Simulation summary

[HSEsol] hexagonal Ir3NbY2 (P63/mmc): density of states within about 0.4 eV of the Fermi energy = 0.517 states/eV per atom
[DFT-r2SCAN] Ta2Nb2MoP5 (P-6m2), neutral Mo interstitial, 30-atom cell, from the pure elements: formation energy = 6.3 eV